Computed values

1. the gas-phase protolysis GeCl4 + CH3CH(CH3)OH → GeCl3OCH(CH3)2 + HCl: ωB97X-D3(BJ) Ge-Cl distance (reacting bond in the first reactant) 2.11 Å, Ge-Cl Mayer bond order (reacting bond in the first reactant) 1.12, Hirshfeld charge on the Ge in the first reactant 0.42 e, H-O distance (reacting bond in the second reactant) 0.96 Å, H-O Mayer bond order (reacting bond in the second reactant) 0.98
2. intermediate in the aqueous cleavage of the Ge-Cl bond of Ge(OH)3-Cl by HCl, 3 further explicit waters, etchant at 1 mol/L, its parts already together, associative path; at this point: adduct: B3LYP-D4/C-PCM Ge-Cl distance (bond to the leaving group) 2.415 Å